r2SCAN+rVV10 run on C2H6 adsorbed on bare Ir(111), coverage 0.98 per nm², intact finished: shortest bond length between an H atom of the adsorbate and an Ir atom of the surface = 2.40 Å, largest change in C–H bond distance upon adsorption = 0.015 Å, largest Δr(C–C) upon adsorption = -0.008 Å